First-principles data

hybrid DFT (HSE06) gives ordered Cs0.5Rb0.5NaSe0.25S0.75 (I4mm, tetragonal) a calculated electronic band gap of 3.24 eV. DFT (r2SCAN) predicts that a neutral Ag vacancy in AgCuAl6 (Fm-3m) (32-atom cell, from the pure elements) has an E_form of 0.23 eV. DFT (r2SCAN) predicts that La(Y) (next to 2 Al, 10 Y and 1 Zn) in Y8ZnAl2 (P-1, triclinic) (1 of 24 replaced) has a cell parameter a of 5.087 Å, a b of 6.753 Å, a cell length c of 9.610 Å, a mean dopant-site bond length (CN = 13) of 3.569 Å and a lattice volume change on a per-atom basis of 0.551 %. hybrid DFT (HSE06) predicts that the (0 0 1) surface of Ca3TaN3 (Cmcm, orthorhombic) (slab thickness = 10.2 Å) has a surface energy γ of 0.77 J/m². DFT (r2SCAN) predicts that the (001) surface of TiAl (I41/amd) (8.7 Å film) has a WF of 4.14 eV. DFT (r2SCAN) gives Ir(Rh) (site 3 of 3) in LaRh3 (C2/m, monoclinic) (1 of 27 replaced) a cell parameter a of 9.227 Å, a b of 5.314 Å, a cell length c of 9.368 Å, a mean dopant-site bond length (CN = 7) of 2.655 Å and a lattice volume change on a per-atom basis of 0.088 %. MACE-MPA-0 (machine-learned potential) gives a neutral Ga vacancy in Cr2GaSe4 (Fd-3m) (28-atom cell, from the pure elements) an E_form of 0.41 eV. hybrid DFT (HSE06) predicts that Ca2Sc2AlSe6 (C2/m) has a calculated electronic band gap of 0.00 eV.